Within DFT-r2SCAN, a neutral vacant Cu site in Cs2CuNbTe4 (C2, #5) (Cu-rich) is found to have a ΔE_f of 1.27 eV.
Pb15NiS32 (I4, #79) was studied in DFT-HSE06, where its formation energy equals -0.31 eV/atom.
Within r²SCAN+rVV10, CdAl2S4 (R3m, #160) is found to have a formation energy of -1.08 eV/atom.
Within DFT-r2SCAN, the Hf3TaWSi3N(10-11) surface (P-31m, #162) is found to have a work function φ of 3.79 eV.